Relaxed structures from a DFT study of interstitial Pd in HfZrO4 (P-1)

They can include metastable forms and reference structures, such as a clean host or a free molecule. Learned potentials proposed many of the starting structures, and made any amorphous part.

A periodic cell (Hf12O48PdZr12, charge -2), relaxed in r2SCAN with forces of up to 0.15 eV/Å left:
73
Lattice="-6.0065 5.1987 -5.2178 -6.0416 -5.2094 -5.2139 -3.3502 0.0228 10.493" pbc="T T T"
O -8.512 -0.875 -6.977
Zr -10.262 0.193 -6.697
Hf -7.349 2.809 -6.3
Hf -7.371 -2.398 -6.246
O -9.038 1.7 -6.005
O -10.889 -1.311 -5.299
O -6.252 -3.921 -5.08
O -11.35 1.225 -5.072
O -6.245 1.282 -5.085
O -8.117 3.471 -4.466
O -8.106 -1.724 -4.351
Hf -9.816 2.343 -4.102
Hf -9.852 -2.822 -4.03
Zr -12.104 -0.327 -3.609
Zr -6.903 -0.212 -3.648
O -8.595 0.906 -3.351
O -5.312 -1.355 -2.694
O -5.253 3.872 -2.717
O -10.273 -1.308 -2.586
O -5.825 -3.857 -2.46
O -5.809 1.385 -2.459
O -10.927 1.345 -2.444
O -7.63 4.157 -1.998
O -2.504 -0.884 -1.785
O -7.572 -0.846 -1.7
O -12.693 -0.723 -1.57
Zr -4.222 0.211 -1.486
Zr -9.359 0.222 -1.435
Zr -14.487 0.26 -1.423
Hf -6.439 -2.413 -1.035
Hf -6.462 2.847 -0.962
O -3.012 1.732 -0.754
O -8.144 -3.478 -0.72
O -8.157 1.771 -0.72
O -4.87 -1.342 -0.094
O -9.978 -1.262 0.003
O -5.249 1.146 0.102
O -10.541 1.289 0.153
O -7.636 4.141 0.4
O -7.152 -1.825 0.873
O -12.319 -1.749 0.905
Hf -9.009 2.502 1.066
Hf -8.923 -2.82 1.191
Zr -0.882 -0.25 1.485
Zr -6.005 -0.299 1.554
Zr -11.131 -0.216 1.593
O -8.022 0.561 1.701
O -2.532 0.898 1.847
O -12.871 0.887 1.862
Pd -6.68 2.22 1.907
O -7.737 -4.229 1.981
O -4.433 -1.398 2.52
O -9.57 3.911 2.544
O -9.59 -1.387 2.614
O -10.103 -3.838 2.83
O -10.081 1.401 2.79
O -4.711 1.281 2.889
O -6.743 -0.849 3.481
Zr -8.492 0.222 3.754
Zr -3.18 0.15 3.817
Hf -5.605 -2.399 4.154
Hf -5.503 2.834 4.198
O -7.336 -3.382 4.506
O -7.242 1.712 4.51
O -4.132 -1.279 5.124
O -9.136 -1.242 5.197
O -9.104 3.922 5.159
O -4.418 1.295 5.453
O -6.344 -1.713 6.112
Hf -8.037 -2.795 6.4
Hf -8.023 2.414 6.386
Zr -5.151 -0.178 6.792
O -6.86 0.912 7.103

A periodic cell (Hf12O48PdZr12, charge +2), relaxed in r2SCAN with forces of up to 0.16 eV/Å left:
73
Lattice="-6.0065 5.1987 -5.2178 -6.0416 -5.2094 -5.2139 -3.3502 0.0228 10.493" pbc="T T T"
O -8.559 -0.858 -7.03
Zr -10.328 0.142 -6.718
Hf -7.432 -2.393 -6.356
O -8.96 1.709 -6.04
O -10.928 -1.296 -5.298
O -6.377 -3.97 -5.17
O -11.339 1.277 -5.116
O -6.176 1.272 -5.047
O -8.115 -1.768 -4.416
O -8.04 3.421 -4.39
Hf -4.957 -2.797 -4.276
Hf -9.838 -2.826 -4.096
Hf -9.82 2.417 -4.105
Zr -12.037 -0.219 -3.671
Zr -6.971 -0.212 -3.689
O -8.678 0.883 -3.43
O -5.416 -1.345 -2.754
O -10.457 -1.355 -2.696
O -5.298 3.845 -2.675
O -5.869 -3.856 -2.523
O -10.967 1.371 -2.464
O -5.813 1.362 -2.466
O -7.659 -0.856 -1.766
O -7.618 4.331 -1.751
O -2.46 -0.895 -1.734
O -12.742 -0.846 -1.738
Zr -14.471 0.235 -1.493
Zr -9.378 0.229 -1.484
Zr -4.286 0.236 -1.492
Hf -6.485 -2.382 -1.084
Hf -6.472 2.801 -1.045
O -8.188 -3.452 -0.789
O -3.083 1.738 -0.819
O -8.197 1.753 -0.764
O -10.009 -1.261 -0.077
O -4.87 -1.291 -0.117
O -5.373 1.27 0.142
O -10.513 1.3 0.183
O -7.185 -1.744 0.829
O -12.298 -1.73 0.885
O -7.194 3.461 0.855
Hf -8.909 -2.792 1.111
Hf -8.897 2.391 1.149
Zr -6.004 -0.219 1.55
Zr -11.096 -0.227 1.557
Zr -0.91 -0.226 1.558
O -7.765 -4.322 1.816
O -12.922 0.902 1.798
O -7.723 0.865 1.831
O -2.639 0.856 1.804
O -9.569 -1.353 2.531
O -4.415 -1.362 2.529
O -9.513 3.865 2.589
O -10.084 -3.836 2.741
Pd -12.369 2.614 2.67
O -9.966 1.354 2.82
O -4.925 1.364 2.761
O -6.704 -0.873 3.496
Zr -3.345 0.228 3.737
Zr -8.412 0.222 3.754
Hf -5.562 -2.408 4.171
Hf -5.544 2.835 4.161
Hf -10.425 2.807 4.342
O -7.343 -3.41 4.454
O -7.268 1.777 4.481
O -9.206 -1.262 5.112
O -4.043 -1.268 5.182
O -9.005 3.979 5.236
O -4.454 1.304 5.364
O -6.422 -1.7 6.105
Hf -7.95 2.402 6.422
Zr -5.054 -0.133 6.784
O -6.824 0.866 7.095

A periodic cell (Hf12O48PdZr12), relaxed in r2SCAN with forces of up to 0.11 eV/Å left:
73
Lattice="-6.0065 5.1987 -5.2178 -6.0416 -5.2094 -5.2139 -3.3502 0.0228 10.493" pbc="T T T"
O -8.547 -0.828 -7.03
Zr -10.265 0.264 -6.699
Hf -7.4 -2.373 -6.324
Hf -7.366 2.82 -6.287
O -9.052 1.723 -5.947
O -10.931 -1.248 -5.302
O -6.4 -3.846 -5.163
O -11.397 1.3 -5.081
O -6.257 1.288 -5.076
O -8.155 -1.702 -4.429
O -8.116 3.491 -4.408
Hf -9.852 -2.792 -4.122
Hf -9.824 2.405 -4.099
Zr -12.052 -0.207 -3.67
Zr -6.945 -0.219 -3.688
O -8.654 0.906 -3.382
O -5.37 -1.374 -2.72
O -10.475 -1.333 -2.692
O -5.375 3.765 -2.669
O -5.838 -3.86 -2.487
O -5.831 1.312 -2.461
O -10.973 1.372 -2.461
O -12.801 -0.865 -1.76
O -7.661 -0.869 -1.775
O -2.518 -0.895 -1.811
O -7.639 4.347 -1.78
Zr -4.244 0.202 -1.493
Zr -9.377 0.25 -1.482
Hf -6.486 -2.376 -1.071
Hf -6.46 2.825 -1.064
O -8.202 -3.438 -0.798
O -8.179 1.76 -0.779
O -3.091 1.775 -0.838
O -4.91 -1.27 -0.1
O -10.016 -1.242 -0.082
O -5.378 1.299 0.136
O -10.493 1.318 0.157
O -7.233 -1.719 0.827
Pd -13.497 -0.269 0.78
O -7.206 3.491 0.827
O -12.151 -1.972 0.987
Hf -8.967 -2.788 1.088
Hf -8.917 2.428 1.113
Zr -6.044 -0.195 1.53
Zr -0.904 -0.188 1.519
Zr -11.037 -0.161 1.621
O -7.793 -4.304 1.787
O -7.769 0.901 1.822
O -2.637 0.91 1.793
O -12.7 1.198 1.996
O -4.452 -1.327 2.512
O -9.576 3.882 2.515
O -9.532 -1.328 2.559
O -10.134 -3.796 2.71
O -4.945 1.393 2.742
O -10.022 1.385 2.804
O -6.721 -0.796 3.454
Zr -8.556 -4.898 3.661
Zr -3.352 0.24 3.712
Zr -8.453 0.254 3.773
Hf -5.593 -2.347 4.152
Hf -5.557 2.826 4.172
O -7.374 -3.318 4.349
O -7.298 1.793 4.477
O -4.007 -1.262 5.128
O -9.167 3.968 5.131
O -9.172 -1.221 5.161
O -4.463 1.272 5.323
O -6.369 -1.665 6.001
Hf -8.095 -2.756 6.303
Hf -8.028 2.31 6.416
Zr -5.148 -0.214 6.744
O -6.915 0.8 7.061

A periodic cell (Hf12O48PdZr12, charge -2), relaxed in r2SCAN with forces of up to 0.11 eV/Å left:
73
Lattice="-6.0065 5.1987 -5.2178 -6.0416 -5.2094 -5.2139 -3.3502 0.0228 10.493" pbc="T T T"
O -8.544 -0.871 -7.033
Zr -10.292 0.201 -6.76
Hf -7.405 -2.419 -6.359
Hf -7.303 2.813 -6.315
O -9.041 1.69 -6.004
O -10.934 -1.265 -5.316
O -6.334 -3.932 -5.144
O -11.394 1.283 -5.104
O -6.215 1.273 -5.061
O -8.146 -1.732 -4.404
O -8.076 3.441 -4.396
Hf -9.836 -2.817 -4.114
Hf -9.823 2.391 -4.128
Zr -12.054 -0.21 -3.67
Zr -6.949 -0.201 -3.723
O -8.656 0.893 -3.41
O -5.361 -1.307 -2.753
O -10.462 -1.354 -2.715
O -5.348 3.802 -2.687
O -5.874 -3.817 -2.507
O -10.955 1.387 -2.478
O -5.861 1.35 -2.47
O -7.656 -0.886 -1.81
O -7.622 4.332 -1.786
O -12.722 -0.847 -1.723
O -2.444 -0.733 -1.652
Zr -14.509 0.223 -1.458
Zr -9.372 0.214 -1.506
Zr -4.24 0.249 -1.505
Hf -6.492 -2.388 -1.104
Hf -6.478 2.813 -1.053
O -8.18 -3.501 -0.806
O -8.159 1.73 -0.772
O -3.093 1.803 -0.792
O -10.019 -1.343 -0.116
O -4.899 -1.299 -0.139
O -10.396 1.146 0.085
O -5.359 1.29 0.114
O -7.263 -1.723 0.726
O -7.213 3.488 0.84
O -12.302 -1.825 0.851
Hf -8.957 -2.856 1.095
Hf -8.96 2.389 1.164
Zr -11.155 -0.299 1.531
Zr -6.032 -0.25 1.464
Zr -0.881 -0.226 1.512
O -13.169 0.565 1.684
O -7.735 -4.288 1.849
O -7.681 0.9 1.83
O -2.62 0.878 1.782
Pd -11.827 2.223 1.888
O -9.585 -1.397 2.497
O -4.396 -1.322 2.474
O -9.381 3.902 2.606
O -4.933 1.353 2.733
O -10.07 -3.851 2.753
O -9.862 1.283 2.867
O -6.777 -1.048 3.193
Zr -3.363 0.205 3.713
Zr -8.328 0.151 3.795
Hf -5.609 -2.349 4.237
Hf -5.548 2.798 4.156
O -7.299 -3.431 4.483
O -7.253 1.732 4.474
O -9.281 -1.279 5.102
O -3.989 -1.302 5.109
O -9.086 3.947 5.196
O -4.451 1.236 5.339
O -6.777 -1.051 5.59
Hf -8.154 -2.695 6.264
Hf -8.029 2.391 6.386
Zr -5.204 -0.315 6.803
O -6.843 0.98 7.175

A periodic cell (Hf12O48PdZr12, charge -1, atomic moments summing to 0.9 μB), relaxed in r2SCAN with forces of up to 0.12 eV/Å left:
73
Lattice="-6.0065 5.1987 -5.2178 -6.0416 -5.2094 -5.2139 -3.3502 0.0228 10.493" pbc="T T T"
O -8.543 -0.833 -6.995
Zr -10.27 0.254 -6.687
Hf -7.396 -2.392 -6.305
Hf -7.421 2.791 -6.281
O -9.069 1.676 -5.86
O -10.937 -1.258 -5.273
O -6.446 -3.85 -5.138
O -6.267 1.255 -5.055
O -11.419 1.29 -5.049
O -8.165 -1.709 -4.403
O -8.159 3.481 -4.371
Hf -9.853 -2.803 -4.099
Hf -9.834 2.386 -4.054
Zr -6.941 -0.241 -3.666
Zr -12.061 -0.216 -3.638
O -8.653 0.892 -3.335
O -5.376 -1.39 -2.696
O -10.468 -1.343 -2.663
O -5.369 3.763 -2.64
O -5.848 -3.871 -2.451
O -5.847 1.312 -2.441
O -10.977 1.358 -2.424
O -12.795 -0.905 -1.752
O -2.551 -0.91 -1.797
O -7.638 4.337 -1.758
O -7.662 -0.883 -1.741
Zr -14.561 0.24 -1.468
Zr -4.263 0.2 -1.482
Zr -9.376 0.238 -1.448
Hf -6.484 -2.39 -1.043
Hf -6.463 2.82 -1.043
O -8.203 -3.452 -0.76
O -8.18 1.753 -0.753
O -3.107 1.768 -0.817
O -4.919 -1.279 -0.074
O -10.008 -1.246 -0.047
O -10.489 1.324 0.189
O -5.388 1.29 0.16
Pd -13.409 -0.303 0.839
O -7.211 3.484 0.847
O -7.234 -1.733 0.864
O -12.125 -2.002 1.03
Hf -8.963 -2.815 1.138
Hf -8.918 2.426 1.142
Zr -0.886 -0.2 1.519
Zr -6.049 -0.204 1.554
Zr -11.03 -0.146 1.662
O -7.793 -4.321 1.833
O -7.77 0.892 1.843
O -2.638 0.908 1.821
O -12.641 1.287 2.122
O -4.464 -1.335 2.545
O -9.6 3.863 2.528
O -9.526 -1.343 2.59
O -10.14 -3.816 2.746
O -10.002 1.369 2.837
O -4.947 1.386 2.77
O -6.72 -0.794 3.479
Zr -3.345 0.232 3.731
Zr -8.456 0.237 3.81
Hf -5.603 -2.35 4.185
Hf -5.547 2.819 4.208
O -7.376 -3.312 4.37
O -7.298 1.788 4.495
O -4.004 -1.265 5.148
O -9.295 3.9 5.13
O -9.177 -1.244 5.185
O -4.459 1.261 5.351
O -6.376 -1.656 6.014
Hf -8.08 -2.818 6.322
Hf -8.045 2.333 6.408
Zr -5.158 -0.216 6.772
O -6.932 0.806 7.079

A periodic cell (Hf12O48PdZr12, charge +1, atomic moments summing to 1 μB), relaxed in r2SCAN with forces of up to 0.15 eV/Å left:
73
Lattice="-6.0065 5.1987 -5.2178 -6.0416 -5.2094 -5.2139 -3.3502 0.0228 10.493" pbc="T T T"
O -8.557 -0.872 -7.073
Zr -10.307 0.155 -6.755
Hf -7.419 -2.396 -6.38
Hf -7.148 2.807 -6.157
O -8.95 1.632 -5.979
O -10.932 -1.29 -5.332
O -6.363 -3.95 -5.184
O -11.364 1.272 -5.139
O -6.193 1.277 -5.075
O -8.125 -1.749 -4.447
O -8.059 3.445 -4.395
Hf -9.836 -2.827 -4.132
Hf -9.822 2.384 -4.14
Zr -12.045 -0.224 -3.702
Zr -6.968 -0.21 -3.713
O -8.66 0.896 -3.404
O -5.413 -1.339 -2.783
O -10.464 -1.36 -2.73
O -5.316 3.819 -2.699
O -5.87 -3.849 -2.536
O -5.814 1.344 -2.487
O -10.972 1.359 -2.498
O -12.746 -0.852 -1.757
O -7.67 -0.873 -1.796
O -2.451 -0.869 -1.759
O -7.617 4.33 -1.776
Zr -14.479 0.234 -1.508
Zr -9.385 0.227 -1.502
Zr -4.252 0.216 -1.523
Hf -6.489 -2.385 -1.109
Hf -6.468 2.795 -1.074
O -8.194 -3.461 -0.816
O -8.197 1.742 -0.786
O -3.08 1.75 -0.844
O -10.026 -1.274 -0.112
O -4.876 -1.301 -0.149
O -10.53 1.292 0.148
O -5.365 1.268 0.11
O -7.202 -1.745 0.794
O -7.194 3.452 0.831
O -12.287 -1.808 0.851
Hf -8.926 -2.807 1.082
Hf -8.91 2.39 1.117
Zr -11.15 -0.253 1.503
Zr -6.016 -0.223 1.502
Zr -0.889 -0.214 1.536
O -13.039 0.71 1.654
O -7.771 -4.33 1.79
O -7.738 0.866 1.793
O -2.628 0.868 1.783
O -9.58 -1.358 2.494
O -4.424 -1.362 2.491
Pd -12.244 2.462 2.518
O -9.512 3.864 2.558
O -10.084 -3.838 2.718
O -4.929 1.352 2.727
O -9.987 1.358 2.789
O -6.732 -0.873 3.405
Zr -8.437 0.22 3.714
Zr -3.345 0.221 3.708
Hf -5.579 -2.378 4.122
Hf -5.556 2.814 4.129
O -7.35 -3.4 4.39
O -7.281 1.756 4.439
O -9.207 -1.261 5.088
O -4.026 -1.281 5.146
O -9.028 3.973 5.208
O -4.457 1.282 5.331
O -6.439 -1.623 5.945
Hf -8.253 -2.764 6.203
Hf -7.971 2.387 6.389
Zr -5.081 -0.167 6.759
O -6.836 0.866 7.07

A periodic cell (Hf24O96PdZr24, charge +2), relaxed in r2SCAN:
145
Lattice="4.2063 -10.4216 -5.2528 -4.2767 -10.3946 5.2606 -6.9153 -0.0147 -10.4522" pbc="T T T"
Zr -3.614 -10.664 -14.177
O -2.515 -9.069 -12.98
O -4.327 -11.324 -12.252
O -4.295 -6.09 -12.273
Zr -0.914 -10.198 -11.997
Hf -3.109 -12.784 -11.555
Hf -3.151 -7.612 -11.557
O -4.903 -13.896 -11.306
O -4.866 -8.677 -11.263
O -6.817 -16.926 -10.605
O -6.722 -11.703 -10.551
O -1.578 -11.693 -10.58
O -6.675 -1.292 -10.559
Pd -4.404 -15.631 -10.455
O -6.697 -6.487 -10.545
O -2.06 -9.148 -10.363
O -3.925 -12.175 -9.667
O -3.893 -6.956 -9.655
O -3.9 -17.364 -9.604
Hf -5.697 -18.474 -9.358
Hf -5.687 -13.16 -9.363
Hf -0.502 -8.055 -9.383
Hf -5.607 -8.027 -9.363
Hf -5.584 -2.828 -9.364
Zr -7.891 -15.851 -8.944
Zr -7.867 -10.627 -8.919
Zr -2.717 -10.649 -8.947
Zr -7.827 -5.408 -8.931
Zr -2.698 -5.44 -8.944
Zr -2.448 -15.826 -8.782
O -4.365 -14.72 -8.681
O -4.447 -9.552 -8.663
O 0.684 -9.554 -8.681
O -4.441 -4.351 -8.649
O -6.26 -16.966 -7.98
O -1.134 -11.791 -7.964
O -1.121 -6.582 -7.973
O -6.271 -11.764 -7.948
O -6.293 -6.575 -7.911
O -6.221 -1.372 -7.941
O -6.718 -14.26 -7.75
O -1.574 -14.281 -7.685
O -6.741 -9.071 -7.712
O -1.625 -9.077 -7.74
O -6.751 -3.87 -7.681
O -3.394 -16.486 -7.009
O -8.566 -11.284 -6.998
O -3.434 -11.302 -7.029
O 1.702 -11.293 -7.042
O -8.646 -6.116 -6.978
O -3.418 -6.095 -7.019
Zr -0.042 -10.211 -6.766
Zr -5.184 -15.427 -6.729
Zr -5.145 -10.209 -6.742
Zr -5.121 -4.984 -6.716
Hf -2.274 -18.048 -6.296
Hf -7.405 -12.808 -6.298
Hf -2.271 -12.808 -6.303
Hf -7.325 -7.675 -6.297
Hf -2.237 -7.608 -6.32
O -3.993 -13.89 -6.062
O -4.009 -19.086 -6.028
O -9.118 -13.88 -6.006
O -9.087 -8.661 -5.993
O -3.963 -8.683 -6.032
O 1.134 -8.689 -6.045
O -3.928 -3.459 -6.036
O -0.674 -6.493 -5.351
O -5.846 -16.898 -5.34
O -0.722 -16.901 -5.338
O -5.834 -11.695 -5.334
O -0.698 -11.698 -5.343
O -5.781 -6.496 -5.282
O -6.314 -14.348 -5.116
O -1.167 -14.341 -5.123
O -6.29 -9.132 -5.11
O -1.171 -9.146 -5.118
O -6.194 -3.909 -5.055
O -1.145 -3.933 -5.118
O -3.057 -17.386 -4.419
O -8.146 -12.158 -4.397
O -3.02 -12.168 -4.419
O 2.12 -12.155 -4.434
O -2.977 -6.963 -4.408
O 2.109 -6.967 -4.434
O -2.954 -1.735 -4.425
Hf 0.384 -13.194 -4.166
Hf -4.758 -13.219 -4.141
Hf -4.679 -8.049 -4.136
Hf 0.394 -8.036 -4.138
Hf -4.644 -2.795 -4.123
Zr -1.923 -15.839 -3.772
Zr -6.959 -10.634 -3.687
Zr -1.82 -10.637 -3.706
Zr -1.79 -5.433 -3.709
O -3.623 -14.76 -3.455
O 1.505 -14.754 -3.45
O -3.551 -9.557 -3.426
O -8.686 -9.514 -3.409
O 1.58 -9.545 -3.435
O -3.534 -4.356 -3.415
O -0.316 -16.96 -2.776
O -5.37 -11.763 -2.718
O -0.231 -11.762 -2.718
O -5.239 -6.609 -2.656
O -0.208 -6.569 -2.725
O -0.856 -14.211 -2.553
O -0.755 -19.451 -2.497
O -5.888 -14.25 -2.484
O -5.865 -9.058 -2.491
O -0.726 -9.057 -2.491
O -0.698 -3.843 -2.496
O -2.561 -16.464 -1.793
O -7.675 -11.274 -1.773
O -2.546 -11.262 -1.783
O -2.473 -6.061 -1.755
Zr 0.559 -15.414 -1.679
Zr -4.307 -15.387 -1.5
Zr -4.276 -10.183 -1.503
Zr 0.862 -10.186 -1.522
Zr 0.879 -4.986 -1.525
Zr -4.173 -4.982 -1.437
Hf -1.452 -18.025 -1.086
Hf -6.49 -12.785 -1.071
Hf -1.418 -12.771 -1.073
Hf -1.338 -7.601 -1.068
Hf -1.318 -2.371 -1.087
O -3.119 -13.857 -0.801
O -3.076 -8.652 -0.79
O -3.039 -3.435 -0.79
O -4.926 -11.674 -0.091
O -0.312 -19.549 0.118
O -0.315 -14.325 0.073
O -5.398 -9.122 0.134
O -0.263 -9.125 0.125
O -0.251 -3.923 0.132
O -2.133 -12.136 0.823
O -2.103 -6.929 0.853
Hf -3.859 -13.212 1.112
Hf -3.825 -8.012 1.095
Zr -6.055 -10.609 1.556
O -2.677 -14.724 1.81
O -2.661 -9.516 1.822
O -4.471 -11.743 2.531
Zr -3.38 -10.171 3.739

A periodic cell (Hf24O96PdZr24, charge +4), relaxed in r2SCAN:
145
Lattice="4.2063 -10.4216 -5.2528 -4.2767 -10.3946 5.2606 -6.9153 -0.0147 -10.4522" pbc="T T T"
Zr -3.649 -10.667 -14.174
O -2.483 -9.085 -12.993
O -4.348 -11.303 -12.262
O -4.321 -6.081 -12.259
Zr -0.963 -10.22 -11.939
Hf -3.178 -12.8 -11.58
Hf -3.175 -7.608 -11.564
O -4.86 -13.922 -11.251
O -4.881 -8.675 -11.283
O -6.777 -16.907 -10.573
O -6.719 -11.708 -10.559
O -1.584 -11.696 -10.582
O -6.711 -6.494 -10.579
O -6.692 -1.286 -10.556
O -2.089 -9.156 -10.359
O -4.049 -17.226 -9.718
O -3.911 -12.181 -9.675
O -3.896 -6.966 -9.669
Hf -5.858 -18.402 -9.416
Hf -5.641 -13.231 -9.386
Hf -5.607 -8.029 -9.38
Hf -5.63 -2.826 -9.368
Hf -0.544 -8.074 -9.343
Zr -2.695 -15.622 -9.025
Zr -2.71 -10.685 -8.968
Zr -7.838 -5.411 -8.95
Zr -2.707 -5.439 -8.961
Zr -7.923 -15.825 -8.931
Zr -7.847 -10.644 -8.92
O -4.455 -9.592 -8.701
O -4.422 -4.322 -8.678
O -4.44 -14.735 -8.62
O 0.696 -9.524 -8.616
O -6.328 -16.969 -7.964
O -6.264 -11.793 -7.955
O -1.132 -11.822 -7.956
O -6.278 -6.57 -7.992
O -1.124 -6.581 -7.963
O -6.224 -1.336 -7.955
O -6.759 -14.28 -7.712
O -1.648 -14.344 -7.723
O -1.645 -9.09 -7.743
O -6.736 -3.847 -7.729
O -6.72 -9.079 -7.642
O -3.543 -16.863 -7.167
O -3.453 -11.369 -7.07
O -3.444 -6.125 -7.068
O -8.572 -11.301 -7.016
O 1.682 -11.315 -7.025
O -8.588 -6.098 -7.027
Zr -5.118 -10.28 -6.832
Zr -5.129 -4.978 -6.78
Zr -5.248 -15.426 -6.75
Zr -0.041 -10.208 -6.738
Hf -7.404 -7.559 -6.4
Hf -2.201 -7.581 -6.377
Hf -7.427 -12.811 -6.315
Hf -2.256 -12.839 -6.296
O -4.014 -8.695 -6.071
Hf -2.258 -18.095 -5.976
O -3.93 -14.025 -6.009
O -9.131 -13.872 -6.004
O -9.111 -8.669 -5.951
O 1.123 -8.674 -6.039
O -3.919 -3.505 -6.011
O -3.981 -19.21 -5.875
O -0.673 -6.48 -5.358
O -5.887 -6.44 -5.395
O -5.852 -16.909 -5.335
O -0.723 -16.87 -5.331
O -0.71 -11.699 -5.332
O -5.847 -11.647 -5.333
O -6.304 -14.328 -5.12
O -1.163 -14.319 -5.104
O -1.204 -9.13 -5.12
O -6.247 -3.854 -5.131
O -1.143 -3.912 -5.118
O -6.43 -8.986 -4.816
O -3.055 -12.128 -4.461
O -2.967 -6.886 -4.498
O 2.109 -12.166 -4.437
O -8.197 -12.121 -4.426
O 2.122 -6.968 -4.426
O -2.982 -1.717 -4.437
O -3.098 -17.308 -4.339
Hf -4.522 -8.003 -4.247
Hf -4.715 -13.276 -4.14
Hf 0.392 -13.21 -4.125
Hf 0.393 -8.027 -4.139
Hf -4.646 -2.794 -4.139
Zr -1.817 -15.788 -3.664
Zr -6.931 -10.809 -3.652
Zr -1.823 -10.64 -3.716
Zr -1.762 -5.389 -3.705
O -3.543 -14.706 -3.381
O 1.548 -14.732 -3.432
O -3.606 -9.528 -3.39
O 1.552 -9.545 -3.439
O -8.587 -9.302 -3.351
O -3.554 -4.348 -3.405
Pd -7.179 -7.911 -3.266
O -5.536 -6.723 -2.859
O -0.268 -16.959 -2.722
O -5.367 -11.802 -2.706
O -0.263 -11.761 -2.727
O -0.239 -6.555 -2.734
O -0.741 -19.462 -2.453
O -5.879 -14.273 -2.487
O -0.751 -14.249 -2.487
O -0.756 -9.057 -2.496
O -0.73 -3.848 -2.499
O -6.01 -9.158 -2.254
O -2.563 -16.462 -1.769
O -7.753 -11.36 -1.824
O -2.557 -11.289 -1.796
O -2.582 -6.138 -1.832
Zr -4.286 -15.369 -1.484
Zr 0.822 -15.381 -1.526
Zr 0.836 -10.183 -1.517
Zr 0.869 -4.984 -1.515
Zr -4.192 -4.94 -1.464
Zr -4.22 -10.205 -1.445
Hf -1.451 -18.002 -1.095
Hf -6.498 -12.812 -1.055
Hf -1.381 -12.797 -1.066
Hf -1.356 -7.596 -1.083
Hf -1.321 -2.378 -1.081
O -3.099 -13.856 -0.772
O -3.078 -8.68 -0.753
O -3.048 -3.474 -0.78
O -4.948 -11.666 -0.081
O -0.362 -19.542 0.127
O -0.29 -14.327 0.119
O -0.272 -9.121 0.138
O -0.259 -3.914 0.11
O -5.346 -9.118 0.254
O -2.141 -12.111 0.812
O -2.11 -6.907 0.8
Hf -3.85 -13.192 1.115
Hf -3.773 -8.001 1.174
Zr -6.067 -10.621 1.606
O -2.702 -14.711 1.822
O -2.617 -9.487 1.866
O -4.479 -11.747 2.544
Zr -3.372 -10.174 3.753
